formula; space group; case; theory; remark; result
triclinic Nb2RuWO8; P-1; -; GGA-PBE; -; density of electronic states g(E) within roughly 0.4 eV on either side of the Fermi level 0.711 states/eV per atom
alpha-Ti; P63/mmc; Hf substituting for Ti, 2.78% Hf; GGA-PBE; -; density of electronic states g(E) within roughly 0.4 eV on either side of the Fermi level 1.185 states/eV per atom
trigonal Ti3Se4Te2; P-3m1; phosphorus incorporated on the tellurium sublattice, substitution level 1/8; optB88-vdW; -; density of electronic states g(E) within roughly 0.4 eV on either side of the Fermi level 0.395 states/eV per atom
TaNb3N4; Imm2; -; GGA-PBE; -; density of electronic states g(E) within roughly 0.4 eV on either side of the Fermi level 0.197 states/eV per atom
rhombohedral Hf3Zr2N5; R-3m; neutral hydrogen in an interstitial position, 30-site supercell; r²SCAN; -; density of electronic states g(E) within roughly 0.4 eV on either side of the Fermi level 0.288 states/eV per atom
monoclinic W2MoGe2Si4; Cm; -; r²SCAN; -; density of electronic states g(E) within roughly 0.4 eV on either side of the Fermi level 0.132 states/eV per atom
ZrWAl6; C2/m; under +1% of biaxial strain in the (001) plane ({101} on the underlying tetragonal axes); r²SCAN; -; density of electronic states g(E) within roughly 0.4 eV on either side of the Fermi level 0.275 states/eV per atom
hexagonal SrZn2Cu3; P6/mmm; -; r²SCAN; -; "density of electronic states g(E) within roughly 0.4 eV on either side of the Fermi level 0.360 states/eV per atom; formation energy referenced to the P6/mmm phases of SrCu5 and SrZn5 -21.32 meV per atom"
hexagonal La3Si3Sb; P-6m2; neutral silicon-on-antimony antisite defect, 28-site supercell; GGA-PBE; -; density of electronic states g(E) within roughly 0.4 eV on either side of the Fermi level 0.469 states/eV per atom
tetragonal trinickel tetrasulfide (Ni3S4); I41/amd; magnesium incorporated on the nickel sublattice (4-fold site), substitution level 1/12; DFT-LDA; -; density of electronic states g(E) within roughly 0.4 eV on either side of the Fermi level 0.629 states/eV per atom
tetragonal ThSiS; I4/mmm; aluminum incorporated on the silicon sublattice, substitution level 1/10; GGA-PBEsol; doubtful; density of electronic states g(E) within roughly 0.4 eV on either side of the Fermi level 0.284 states/eV per atom
(10-10)-oriented hexagonal close-packed aluminum surface; -; 4.9 Å thick; MS2; -; density of electronic states g(E) within roughly 0.4 eV on either side of the Fermi level 0.447 states/eV per atom
monoclinic PdNiSi; Cm; arsenic incorporated on the silicon sublattice (next to 4 Ni and 5 Pd), substitution level 1/9; GGA-PBE; -; density of electronic states g(E) within roughly 0.4 eV on either side of the Fermi level 0.227 states/eV per atom
tetragonal LuNi2Si2; I4/mmm; neutral lutetium-on-nickel antisite defect, (001)-oriented, in-plane biaxial strain of -1%, supercell size 25 atoms; WC; -; density of electronic states g(E) within roughly 0.4 eV on either side of the Fermi level 0.466 states/eV per atom
tetragonal Hf3ZrN4; P4/mmm; neutral nitrogen vacancy (next to 2 Hf and 4 Zr), 32-site supercell; GGA-PBEsol; -; density of electronic states g(E) within roughly 0.4 eV on either side of the Fermi level 0.302 states/eV per atom
NbMoSe4; -; gallium incorporated on the niobium sublattice in a sheet, 25% Ga-doped; GGA-PBEsol; -; density of electronic states g(E) within roughly 0.4 eV on either side of the Fermi level 0.476 states/eV per atom
2H-tantalum disulfide; P63/mmc; chlorine incorporated on the sulfur sublattice, 25% Cl-doped; PBE+D3(BJ); doubtful; density of electronic states g(E) within roughly 0.4 eV on either side of the Fermi level 0.358 states/eV per atom
trigonal YPtIn; P31m; -; r²SCAN; -; density of electronic states g(E) within roughly 0.4 eV on either side of the Fermi level 0.585 states/eV per atom
tetragonal SrFeCO2; P4/mmm; chromium incorporated on the iron sublattice, substitution level 1/6; GGA-PBE; -; "density of electronic states g(E) within roughly 0.4 eV on either side of the Fermi level 0.415 states/eV per atom; spin polarization near the Fermi level 7.92 %; total spin moment per cell 8.502 μB; largest on-site spin moment 2.318 μB"
orthorhombic AgTaS3; Cmcm; neutral tantalum vacancy, 30-site supercell; r²SCAN; -; density of electronic states g(E) within roughly 0.4 eV on either side of the Fermi level 0.310 states/eV per atom
tetragonal MnCoAl2; P4/mmm; -; GGA-PBE; -; "density of electronic states g(E) within roughly 0.4 eV on either side of the Fermi level 0.722 states/eV per atom; spin polarization near the Fermi level -54.30 %; largest on-site spin moment 1.689 μB"
rhombohedral Cs4Au7Sn2; R-3m; -; r²SCAN; -; density of electronic states g(E) within roughly 0.4 eV on either side of the Fermi level 0.257 states/eV per atom
orthorhombic Ti3Be; Immm; -; GGA-PBE; -; "density of electronic states g(E) within roughly 0.4 eV on either side of the Fermi level 1.099 states/eV per atom; maximum phonon frequency at Γ (simulation cell) 500.2 cm^-1; polarization-averaged intraband plasma energy 2.644 eV; orientation-averaged ρλ product 14.93 10⁻¹⁶ Ω m²"
tetragonal RuCoPtNi; P4mm; -; revPBE; -; "density of electronic states g(E) within roughly 0.4 eV on either side of the Fermi level 1.290 states/eV per atom; spin polarization near the Fermi level -13.89 %; largest on-site spin moment 1.266 μB"